DFT results

When the reaction In* + 3 HCl(g) + THF(g) → In vacancy holding 3 H + InCl3(THF)(g) at a top In atom (originally bonded to 5 O) on clean In2O3(111), bixbyite (D5_3) structure (surface unit cell of 1.78 nm²) is calculated with r²SCAN+rVV10 (remark: not checked against measurements; the last uptake includes an O atom's return to its site), the overall reaction energy, normalised to the number of atoms removed is -2.50 eV.

When an inhibitor layer of (3-aminopropyl)triethoxysilane (bound by APTES + H* → SiC7H18NO2* + C2H6O) on amorphous SiO2 with 4.1 OH per nm² (1.45 nm² cell) is calculated with optB88-vdW//r²SCAN+rVV10 (remark: r2SCAN+rVV10 missed its lab check on layers' densities and losses; one patch of a glass that a learned potential made; the slab has a lower form), the θ_sat, until sites run out or further molecules gain over 0.6 eV less than the first is 1.4 molecules per nm².

We ran rev-vdW-DF2 on Ni/Si-terminated NiSi(111) with one Ni atom 0.5 Å below the surface replaced by S (S relaxes to an off-site position, axes chosen so that b < a < c) (remark: metastable, as the impurity lies lower away from the site) and found that its height of S relative to the top atomic plane of the clean surface is 0.83 Å, its off-centre displacement of the sulfur atom is 1.75 Å, its r(S–nearest Si) is 2.25 Å, its QTAIM charge of S is -1.16 e and its max. host atom displacement is 0.52 Å.

When the band of the antisymmetric C-H stretch of CH3 bonded to Si (4 modes per cell) at the reacting site after the step N-H* + SiMe3(NMe2) → N-SiMe2(NMe2)* + CH4 on β-Si3N4(0001) (NH2: 6.0 nm⁻², NH: 6.0 nm⁻²) (1.5 nm² supercell) is calculated with DFT-PBEsol (remark: such values missed their lab check in r2SCAN+rVV10; the product may have lower forms), the ω_harm (intensity-weighted mean) is 3030 cm^-1.

When a two-atom system of uncharged P and Sr in free space (lowest-energy electronic solution found, classical scattering integral over the repulsive part of the pair potential, Sr impact on P at rest, energy as E_lab) is calculated with scalar-relativistic r²SCAN (remark: not checked against measurements), the cross-section for nuclear stopping at an energy of 383 eV is 595 eV Å², the cross-section for nuclear stopping at an energy of 1149 eV is 1040 eV Å², the cross-section for nuclear stopping at an energy of 3829 eV is 1630 eV Å² and the cross-section for nuclear stopping at an energy of 11487 eV is 2310 eV Å².

When Al(N(CH3)2)(acac) adsorbed on Al/Rh-terminated RhAl(110) (acac: acetylacetonate) is calculated with rev-vdW-DF2, the minimum adsorbate–surface Al–Rh distance is 2.39 Å, the minimum Al-Al bond length between adsorbate and surface is 2.85 Å, the minimum adsorbate–surface N–Al distance is 2.08 Å, the largest C-C bond length inside the adsorbate is 1.49 Å, the d(Al–O) in the adsorbate is 1.84 Å and the d(C–O) in the adsorbate is 1.30 Å.

When ZrCp(NMe2)3 adsorbed on 4H-SiC(0001), with one H on each top Si atom (undissociated, 1.02 molecules/nm²) is calculated with r²SCAN+rVV10, the closest nonbonded H···H contact between adsorbate and surface is 2.32 Å, the largest-magnitude change in Zr-C bond length on adsorption (signed) is -0.043 Å and the largest-magnitude change in Zr-N bond length on adsorption (signed) is 0.027 Å.

When Se on N's site at the extrinsic stacking fault on (0001) in GaN (space group P63mc) (charge +1) is calculated with DFT-r2SCAN, the Bader charge on Se at the site closest to the fault plane is -0.91 e, the distance between selenium and its closest atom, for Se on the site nearest the fault plane is 2.313 Å, the Q_Bader(Se), far from the fault is -0.93 e and the d_NN(Se) far from the fault is 2.317 Å.